Calculations on NiIr2Pt (I-4m2, #119) with r²SCAN yield a calculated band gap of 0.00 eV.

With r²SCAN, we obtain for CsBrF4 (caesium tetrafluorobromate) (C2/c, #15) a distance to the next valence band of 0.00 eV.